RPBE on rescaled PBEsol geometries predicts that the solute Co on the (100) surface of Cu in Fm-3m (unreconstructed, with the step along [011], on the vicinal (9 -1 1) surface with terraces 11.4 Å wide, one Co per 7.6 Å of step, with Co in place of a top-layer Cu atom in the terrace's middle) has a magnetic moment of Co of 1.8 μB.